Calculated properties

[DFT (r2SCAN)] cubic Ir (Fm3̄m), cleavage along a (111) plane doped with La at Ir sites, 3.91 La per nm² or 1 per 4 primitive cells of the plane, neutral cell, cut between atomic planes 2.22 Å apart, with La on the relaxed surface after cleaving (remark: r2SCAN probably overstates the clean faces' magnetism): Bader charge on La = 1.51 e, closest La-Ir contact = 2.963 Å, z(La) − z(topmost host atom) = 1.18 Å
[DFT (r2SCAN)] hexagonal Pd₂Si (P6̄2m), La diffusion by exchange with a vacancy, on Pd's site, paired with a vacancy of Pd: Bader charge of La in the lowest-energy configuration = 1.60 e, magnetic moment of the lanthanum atom in the minimum-energy configuration = 0 μB, relaxation volume in the lowest-energy state = 16.0 Å3, d_min(La-Pd) in the lowest-energy configuration = 2.90 Å, d_min(La-Si) in the lowest-energy configuration = 3.10 Å
[DFT (r2SCAN)] interstitially incorporated La in amorphous CaMgSi₂O₆, charge +1, mean over cells' lowest sites (remark: a learned potential made the glass): Bader charge on the La atom = 2.19 e, net spin magnetization = 0.0 μB
[DFT (r2SCAN)] an extra La atom in amorphous NbN, relaxed from the largest voids, mean over sites (remark: a learned potential made the glass): La Bader charge at the local minimum = 1.61 e, V_Bader(La) at the energy minimum = 18.0 Å3, magnetic moment of La at rest = 0 μB, equilibrium distance between La and the closest atom = 2.34 Å